{"formula": "wurtzite AlN", "sg": "P63mc, No. 186", "case": "O substituting for N adjacent to the N vacancy, charge -1, spin 1/2, about Cs symmetry, nucleus: Al with 4 N at 1.86 to 1.90 Å, 5.2 Å from the atom with the most spin, mean of 2 alike", "xc": "HSE", "remark": "the sign means little, as η is near 1", "quadrupole coupling constant CQ(²⁷Al) [MHz]": 2.38, "η_EFG": 1}
{"formula": "α-Al2O3", "sg": "R-3c, No. 167", "case": "Hf substituting for Al, charge 0, spin 1/2, about C3 symmetry, nucleus: Al with 6 O at 1.86 to 2.00 Å, 2.78 Å from the atom with the most spin", "xc": "PBEsol on HSE06 geometries", "quadrupole coupling constant CQ(²⁷Al) [MHz]": 2.04, "site spin magnetisation (Voronoi-cell integration) [electrons]": 0.010}